First-principles data

- CuRh2Ta [P4/mmm]: OFR2 density of states within about 0.2 eV of the Fermi level 0.161 states/eV per atom, mean Fermi velocity 5.588 10⁵ m/s
- Sn4CuPd2 [R-3m]: hybrid DFT (HSE06) density of states within about 0.2 eV of the Fermi level 0.292 states/eV per atom, shear modulus (Hill average) 34.45 GPa, Young's modulus (Hill average) 91.51 GPa, elastic constant C11 125.1 GPa, elastic constant C12 71.03 GPa, elastic constant C13 66.05 GPa
- Co3WTi4 [P4/mmm]: DFT (PBEsol) density of states within about 0.2 eV of the Fermi level 0.949 states/eV per atom, shear modulus (Hill average) 59.88 GPa, Young's modulus (Hill average) 163.0 GPa, elastic constant C11 264.7 GPa, elastic constant C12 196.7 GPa, elastic constant C13 129.5 GPa
- rhodium aluminide (RhAl) [P2/m]: DFT (PBEsol) density of states within about 0.2 eV of the Fermi level 0.593 states/eV per atom, Drude plasma energy (mean over directions) 4.653 eV, resistivity times mean free path, ρλ (mean over directions) 11.42 10⁻¹⁶ Ω m²
- B4N2PAs [R3m], under uniaxial strain of +2.4% in the [11-20] direction: AM05 density of states within about 0.2 eV of the Fermi level 0.023 states/eV per atom
- NiAs-type CuSn, under +3% shear between [0001] and [11-20]: DFT (PBEsol) density of states within about 0.2 eV of the Fermi level 0.331 states/eV per atom, mean Fermi velocity 11.43 10⁵ m/s, energy relative to the unstrained cell 2.748 meV/atom, shear stress 1.640 GPa
- Al2RhNb [P4/mmm]: SCAN density of states within about 0.2 eV of the Fermi level 0.345 states/eV per atom, mean Fermi velocity 5.405 10⁵ m/s
- ZnSrBa [P4/mmm]: OFR2 density of states within about 0.2 eV of the Fermi level 0.957 states/eV per atom
- AgRuTiY [P4mm]: vdW-DF2 density of states within about 0.2 eV of the Fermi level 1.031 states/eV per atom, mean Fermi velocity 2.625 10⁵ m/s
- AlHfC2 [P4/mmm]: r²SCAN-L density of states within about 0.2 eV of the Fermi level 0.611 states/eV per atom, mean Fermi velocity 4.347 10⁵ m/s
- PtIr4Ti [F-43m]: DFT (PBEsol) density of states within about 0.2 eV of the Fermi level 1.267 states/eV per atom, shear modulus (Hill average) 105.4 GPa, Young's modulus (Hill average) 281.6 GPa, elastic constant C11 400.1 GPa, elastic constant C12 229.2 GPa, elastic constant C44 121.3 GPa
- molybdenum mononitride (MoN) [P6_3/mmc]: DFT (LDA) density of states within about 0.2 eV of the Fermi level 0.376 states/eV per atom